We ran ωB97M-V//r2SCAN+rVV10 on the etch step (*As)(*Cl)GaCl2 → the surface without it + GaCl3(g) (GaCl3 leaving; once the site has reacted with 3 Cl2) on clean (110) surface of In0.5Ga0.5As (1.46 nm² cell) (remark: not checked against measurements; no saddle was found; the alloy is an ordered stand-in) and found that its activation barrier is 1.17 eV.

We ran r2SCAN+rVV10 with HSE06 band edges + a polaron self-interaction correction on Sc on Mg's site in MgZnSe2 in P-4m2 (an ordered alloy, in the growth that favours it most, with chemical potentials relative to the elements of -2.46 eV for Sc and -1.29 eV for Mg) (remark: not checked against measurements) and found that its formation energy with Fermi level at valence band top (charge 0) is 1.44 eV.